## missing O atom with F added, near the boundary of amorphous HfO₂ on amorphous InGaZnO₄, 5.7 angstroms inside the HfO₂ (amorphous) from interface 1
DFT-HSE06 results
remark: one site in one model; a lower structure may be missing; not checked against measurements
binding energy (positive if bound) relative to interstitial F 5.5 Å into the amorphous HfO2 (Fermi level at the VBM of amorphous InGaZnO4): -2.54 eV
binding energy (positive if bound) relative to interstitial F 5.5 Å into the amorphous HfO2 (Fermi level at mid-gap of amorphous InGaZnO4): 0.08 eV
binding energy (positive if bound) relative to interstitial F 5.5 Å into the amorphous HfO2 (Fermi level at the CBM of amorphous InGaZnO4): 1.18 eV